First-principles data

Ge on C's site in 3C-SiC (F-43m) was studied in DFT (r2SCAN), where its Bader charge of the Ge atom (defect charge +1) equals -1.84 e and its Bader charge of the Ge atom (defect charge 0) equals -2.17 e.